formula, symmetry, functional, elastic Debye temperature [K]
Al2GaN3, "C222, #21", PET-OMAD-S (machine-learned potential), 758.7
AgH2KRb4Te2, "I4/mmm, #139", PET-MAD-S 1.6 (machine-learned potential), 159.8
O8Sn3Sr2, "C2/m, #12", MACE-MPA-0 (machine-learned potential), 368.2
ZnC4H4S4, "C2, #5", PBEsol, 288.8
CdORb2Se2Zn, "Cm, #8", SevenNet-l3i5 (machine-learned potential), 177.3
NbSi3CGe3, Pmm2, GFN1-xTB (tight binding), 289.5
Cs2I4InTl, "P2/m, #10", PBEsol, 98.10
BaMgSe4Zr, "P4/nbm, #125", PBEsol, 173.5